First-principles data

Q: What does DFT-PBEsol give for the band of the antisymmetric Hf-O stretch of O bonded to two Hf (one mode per cell) at the reacting site before the step (O)2HfCl2* + H2O → (O)2HfCl(OH)* + HCl (earlier: HfCl4 binds at O-H and loses Cl as HCl, then the grafted group loses Cl as HCl to another O-H) on hydroxylated monoclinic HfO2(-111), with 2.3 terminal OH and 2.3 bridging OH per nm² (1.3 nm² cell) (remark: such values missed their lab check in r2SCAN+rVV10)?
A: The harmonic normal-mode frequency is 756 1/cm.

Task: estimate the optB86b-vdW on r2SCAN geometries result for the point defect In$_{i}$ in TiSi$_2$ in Cmcm, no. 63 (remark: not checked against measurements; a lower, disordered structure isn't counted; it pushes an atom of Si off its site).
Answer: dissolution energy of In, referenced to bulk In 5.73 eV

Task: estimate the DFT-HSE06 result for the point defect Ag$_{Ga}$ in zinc-blende GaP (spin magnetic moments of 2 and 1 μB in charge states 0 and -1, respectively) (remark: the spin is unsure; such values missed their lab check).
Answer: emission FWHM at 0 K for electron capture in charge state 0 0.13 eV and PL FWHM (0 K, hole capture, initial charge -1) 0.12 eV

Task: estimate the HSE06 on r2SCAN geometries result for GaAlAs2 (P-4m2) with Si on 12.5% of the Ga sites (1.4×10²¹ cm⁻³) (ordered alloy, periodic array of neutral dopants, at the undoped r2SCAN lattice, no spin-orbit coupling) (remark: not checked against measurements).
Answer: M$_{rms}$·V$_{cell}$ for dopant scattering of electrons (q = 1.11 Å⁻¹, states 0.00 eV from E$_c$) 86 eV Å³

Task: estimate the r2SCAN+rVV10 result for the reaction HI(g) → I(surface) + 1/2 H2(g) on initially bare InP(110), after adsorbing 8.2 I per nm² (1.47 nm² cell) (remark: this method missed its lab check on metals; a rebuilt layer, which a real surface needn't reach).
Answer: avg. reaction energy, zero to current coverage -1.18 eV

Task: estimate the DFT-HSE06 result for Si on Al's site next to Zn on Al's site in wurtzite AlN in P63mc (charge +1, spin 1/2, about C1 symmetry, nucleus: Al with 4 N at 1.86 to 1.92 Å, 1.9 Å from the atom with the most spin).
Answer: ²⁷Al nuclear quadrupole coupling constant (NQCC) -4.37 MHz, electric field gradient asymmetry parameter 0.66, spin-up minus spin-down electron count in the atom's Voronoi cell -0.002 electrons, integrated s spin density inside the atomic PAW sphere -0.003 electrons, integrated p spin density inside the atomic PAW sphere -0.004 electrons and d-orbital spin population in the atom's PAW sphere 0.004 electrons

Q: What does LAK with a full core hole on r2SCAN geometries give for an O atom (neighbours In at 2.05 Å (which has 4 O), In at 2.07 Å (5 O), In at 2.12 Å (5 O); 2.22 Å from the defect) at an O vacancy (charge +2; the missing O was bonded to 2 In and 2 Ga; nearest metals In at 2.2 Å, In at 2.5 Å, Ga at 2.5 Å, Ga at 2.6 Å and In at 3.0 Å) in a-InGaZnO (In:Ga:Zn = 2:1:1) (convolved with a 1 eV broadening function, energies calibrated on the observed peak of ZnO) (remark: not checked against measurements; a learned potential made the glass; includes a lasting rearrangement of the glass)?
A: The cross section at the 1st of 3 maxima in the O K-edge NEXAFS spectrum is 1.23 Mb, the oxygen K-edge photoabsorption cross section at peak 2 of 3 is 0.56 Mb and the O K-edge absorption cross section at the 3rd of 3 peaks is 0.51 Mb.

Task: estimate the r2SCAN ΔSCF result for the O atom (of those within 4 Å) whose 1s level changes most at an O vacancy holding one H (charge -1; with two electrons trapped on metals) in amorphous In-Zn oxide (In:Zn = 1:1) (remark: not checked against measurements; a learned potential made the glass; most sites may ionize in a larger cell; some sites aren't minima in HSE06; most sites are probably less stable than at charge +1).
Answer: dispersion (1 s.d.) of oxygen 1s core-level shifts among 18 sites 0.43 eV

Q: What does RPBE//rev-vdW-DF2 give for the reaction Co(EtCp)2* → Co(EtCp)* + (EtCp)* on Si-terminated CoSi2(111) precovered with 16.1 Si per nm² (in-plane cell area 1.49 nm²) (remark: DFT didn't follow the whole path; it binds differently on the clean surface; the clean surface's value is doubtful)?
A: The ΔΔE_TS (covered − clean, each vs. gas phase) is -0.16 eV.

Task: estimate the transition-state theory with Eckart tunneling on ωB97M-V//ωB97X-D3(BJ) result for the reaction of Mo(CH$_2$CHCH$_2$)$_4$ with CH$_3$OH to form Mo(CH$_2$CHCH$_2$)$_3$(CH$_3$O) and CH$_3$CHCH$_2$ in the gas phase (remark: this method missed its lab check on rates).
Answer: log10 of the reaction efficiency k/k$_{coll}$ at 100 °C in the high-pressure limit -14.8, log10 of the reaction efficiency k/k$_{coll}$ at 200 °C in the high-pressure limit -12.8, log10 of the reaction efficiency k/k$_{coll}$ at 300 °C in the high-pressure limit -11.4 and log10 of the reaction efficiency k/k$_{coll}$ at 400 °C in the high-pressure limit -10.4

Q: What does r2SCAN with HSE06 band edges give for the point defect Cr$_{i}$ in Al$_3$GaP$_4$ in P-43m, no. 215 (ordered alloy, chemical potentials referenced to the elemental phases) (remark: a lower state may be missing; not checked against measurements)?
A: The defect formation enthalpy with the Fermi energy at midgap is 1.48 eV and the defect charge state q (E$_F$ at midgap) is 1 e.

Task: estimate the LAK with a full core hole on r2SCAN geometries result for an O atom (neighbours Zn at 1.96 Å (which has 4 O), In at 2.17 Å (5 O), In at 2.18 Å (6 O), In at 2.27 Å (5 O)) in reduced-density amorphous InGaZnO$_4$ (ρ = 4.75 g cm⁻³) (pristine, quenched model 8, 1 eV broadening, energies calibrated against the measured ZnO peak) (remark: not checked against measurements; a learned potential made the glass).
Answer: cross section at the 1st of 3 maxima in the O K-edge NEXAFS spectrum 0.93 Mb, oxygen K-edge photoabsorption cross section at peak 2 of 3 0.78 Mb and O K-edge absorption cross section at the 3rd of 3 peaks 0.76 Mb